Crystal & Case & Functional & Remark & Formation energy of the O-rich interface from the stoichiometric one, referenced to O₂ at 0 K without correction [eV per O added] \\
\hline
MFM capacitor at V = 0 (film: Pca21 HfO₂ (001), both electrodes: Mo (110)) & 8 cation planes thick, bcc Mo strained to fit the film, abrupt single-domain model, polarization counted from cubic fluorite, with 1/2 O added for each outermost cation at its top interface, polarized toward the top interface & RPBE on r2SCAN+rVV10 geometries & not checked against measurements; includes any change in the interface's reconstruction & -3.55 \\
a shorted capacitor of polar (Pca21) Hf0.5Zr0.5O2 (001) between N-ended TiN(111) electrodes & 8 cation planes thick, ordered alloy, rock-salt TiN strained to fit the film, abrupt single-domain model, polarization counted from cubic fluorite, with 1 O added for each outermost cation at its top interface, polarized toward the top interface & PBEsol with a finer k-mesh on r2SCAN+rVV10 geometries & not checked against measurements; an electrode reconstructed; an electrode reconstructed in the reference capacitor; includes any change in the interface's reconstruction & -2.42 \\
a shorted capacitor of polar (Pca21) Hf0.5Zr0.5O2 (001) between O-ended IrO2(100) electrodes & 8 cation planes thick, ordered alloy, rutile IrO2 strained to fit the film, abrupt single-domain model, polarization counted from cubic fluorite, with 1 O added for each outermost cation at its top interface, polarized away from the top interface & LDA on r2SCAN+rVV10 geometries & not checked against measurements; the film became distorted at an interface; the reference film became distorted at an interface; includes any change in the interface's reconstruction & 0.19 \\